Compound & Symmetry & Theory & Mean density of states in a window of roughly ±0.4 eV centred on EF [states/eV per atom] \\
\hline
PtAgCuZn & Pmm2, orthorhombic & PBEsol & 0.316 \\